Computed values

YHfCo4 (F-43m, cubic), Hf_Y^{0} defect, calculated in a cell of 24 atoms; PBEsol; N(E) within ~0.4 eV of E_F 1.292 states/eV per atom; spin polarization P close to the Fermi level -30.13 %; largest on-site spin moment 0.689 μ_B
SrNbO3 (Pnma, orthorhombic); TM; N(E) within ~0.4 eV of E_F 0.279 states/eV per atom
HfZr6In (P-6m2), neutral In interstitial, 24-atom cell; r²SCAN; N(E) within ~0.4 eV of E_F 0.969 states/eV per atom
SrPt4Ga2Al (R-3m), Ca substituting for Sr, 1 in 4; LDA; N(E) within ~0.4 eV of E_F 0.369 states/eV per atom
Hf2ZrNb2S10 (P3m1, trigonal), V_S^{0} defect (site 6 of 10), calculated in a cell of 45 atoms; HSE06+D3(BJ); N(E) within ~0.4 eV of E_F 0.354 states/eV per atom
Ba3Co4Ge4 (I-43m); AM05; N(E) within ~0.4 eV of E_F 0.815 states/eV per atom
Ba2Nb5O9 (P4/mmm, tetragonal), Se_O defect (site 1 of 4), substitution level 1/18; r2SCAN+SOC; N(E) within ~0.4 eV of E_F 0.245 states/eV per atom
YIrInGa4 (P4/mmm, tetragonal), V_Ir^{0} defect, calculated in a cell of 28 atoms; HSE06; N(E) within ~0.4 eV of E_F 0.280 states/eV per atom